Computed values

HfO5W [C2/m, monoclinic], +0.5% uniaxial strain along [001] | HSE06@PBE | theoretical lowest direct band-gap energy E_dir: 4.023 eV
4H-silicon carbide, +3% shear strain between [1-100] and [11-20] | HSE06 | theoretical lowest direct band-gap energy E_dir: 4.281 eV | harmonic average of the effective mass of holes over crystal directions: 0.649 m_e | strain energy: 5.999 meV atom⁻¹ | shearing stress: 6.240 GPa [experimental value: unstrained SiC (4H, P63mc): hole mass 1 m_e (density-of-states); unstrained SiC (cubic, F-43m): smallest direct gap 6.0 eV (300 K)]
AgInOS [P21/c] | GW (G0W0 from r2SCAN) | theoretical lowest direct band-gap energy E_dir: 1.256 eV | optical transition energy (median): 5.787 eV
AgC2N3 (silver dicyanamide) [Pnma, orthorhombic] | mTASK | theoretical lowest direct band-gap energy E_dir: 4.896 eV
ClSe2 [C2/m, monoclinic] | GW (G0W0 from r2SCAN) | theoretical lowest direct band-gap energy E_dir: 1.846 eV
Al4As3CdSbSe [Pm, monoclinic] | HSE06 | theoretical lowest direct band-gap energy E_dir: 1.578 eV | harmonic average of the effective mass of holes over crystal directions: 0.303 m_e
Cu2GeS2Te2Zn [C2, monoclinic] | HSE06 | theoretical lowest direct band-gap energy E_dir: 1.039 eV
Be5Hg3S7Se [P3m1, trigonal], +0.8% biaxial strain in the (10-10) plane | CAM-B3LYP | theoretical lowest direct band-gap energy E_dir: 3.989 eV
ordered Hg0.5Zn0.5O [R-3m, rhombohedral], -0.8% biaxial strain in the (10-10) plane | DD-r2SCANH (remark: doubtful: a label or description may not fit the structure that was computed) | theoretical lowest direct band-gap energy E_dir: 2.897 eV
3R-copper aluminum oxide, +2% uniaxial strain along [0001] | r2SCAN0 | theoretical lowest direct band-gap energy E_dir: 4.989 eV
MoNb2O8 [Cmm2, orthorhombic] | GW (G0W0 from PBE) | theoretical lowest direct band-gap energy E_dir: 2.905 eV | optical transition energy (median): 6.623 eV
CdHg3MgSe5 [Imm2] | HSE06 | theoretical lowest direct band-gap energy E_dir: 0.773 eV